DFT results

crystal & system & functional & remark & surface stress along the cell's 5.04 Å edge (positive if tensile) [N/m] & surface stress perpendicular to the cell's 5.04 Å edge (positive if tensile) [N/m] & magnitude of the shear surface stress along the cell's 5.04 Å edge [N/m] \\
\hline
freestanding (001)-oriented tetragonal HfO$_2$ (P42/nmc) thin film with a thickness of 6 cation layers & indexed on a 3.6 × 3.6 × 5.2 Å cell, with 2 NH3 taken up on each face per 25 Å² cell & r²SCAN+rVV10 & not checked against measurements; it may have no barrier to the lower form; only metastable & -0.66 & -0.65 & 4.52 \\
unsupported (101) nanosheet comprising 4 cationic layers of orthorhombic Pca21-Hf$_{0.5}$Zr$_{0.5}$O$_2$ & polar axis c, Hf and Zr in alternate planes, 1×2 cell, with 1 × (O²⁻ added on the positive face and O²⁻ taken off on the negative face) per 74 Å² cell & r²SCAN+rVV10 & not checked against measurements; it may have no barrier to the lower form; only metastable & -1.62 & 3.88 & 0.18 \\